- P63/mmc Ti3AlC2(0001) on Pn-3m Cu2O(111): r2SCAN+rVV10 (remark: this method failed a lab check: work of separation) ideal work of separation (W_sep) 5.52 J m-2
- cubic TiTc(110)/rhombohedral MgPSe3(0001) stack: r2SCAN+rVV10 (remark: this method failed a lab check: work of separation) ideal work of separation (W_sep) 2.77 J m-2
- Fm-3m LuS(100) on P63/mmc CaIn2P2(10-10): r2SCAN+rVV10 (remark: this method failed a lab check: work of separation) ideal work of separation (W_sep) 0.66 J m-2
- orthorhombic AlInN2(100) [wurtzite (11-20)]/cubic Cu2O(111) stack: r2SCAN+rVV10 ideal work of separation (W_sep) 2.01 J m-2, shortest film–substrate distance 1.77 Å, interfacial dipole shift 0.59 eV
- orthorhombic AlGaN2(100) [wurtzite (11-20)]/tetragonal Ba4Sb2O(001) stack: r2SCAN+rVV10 ideal work of separation (W_sep) 0.91 J m-2, shortest film–substrate distance 2.75 Å, interfacial dipole shift 0.86 eV
- hexagonal Y5Si3(0001)/tetragonal MnPd(110) stack: r2SCAN+rVV10 ideal work of separation (W_sep) 2.79 J m-2, shortest film–substrate distance 2.43 Å, contact potential difference -0.72 eV
- cubic NiAl(110)/trigonal BaZnO2(01-12) stack: r2SCAN+rVV10 (remark: this method failed a lab check: work of separation) ideal work of separation (W_sep) 1.49 J m-2
- orthorhombic YF3(010)/cubic Cu3VS4(110) stack: r2SCAN+rVV10 ideal work of separation (W_sep) 0.47 J m-2, shortest film–substrate distance 2.01 Å, interfacial dipole shift -0.33 eV
- orthorhombic Cs2S3(010)/tetragonal Cu2ZnGeSe4(001) stack: r2SCAN+rVV10 ideal work of separation (W_sep) 0.50 J m-2, shortest film–substrate distance 2.21 Å, interfacial dipole shift -1.82 eV
- tetragonal SnO2(100)/monoclinic Te2O5(001) stack: r2SCAN+rVV10 ideal work of separation (W_sep) 1.09 J m-2, shortest film–substrate distance 2.06 Å, interfacial dipole shift 0.85 eV
- cubic RbI(100)/tetragonal Ba2ZrO4(001) stack: r2SCAN+rVV10 ideal work of separation (W_sep) 0.27 J m-2, shortest film–substrate distance 2.92 Å, interfacial dipole shift 0.52 eV
- cubic Ba3SnO(110)/monoclinic Lu2SiO5(20-1) stack: r2SCAN+rVV10 (remark: this method failed a lab check: work of separation) ideal work of separation (W_sep) 0.79 J m-2